When the second transition state in the aqueous cleavage of the Ti-O bond of Ti(OH)3-OTi(OH)3 (a cluster model of TiO2) by H2O2 (keeping its O-O bond) (3 further explicit waters, etchant at 1 mol/L, a path on which the metal first binds the new group; at this point: H transfer) is calculated with B3LYP-D4/C-PCM, the internuclear distance of the scissile Ti–O bond to the leaving group is 1.805 angstrom and the magnitude of the imaginary wavenumber is 646 1/cm.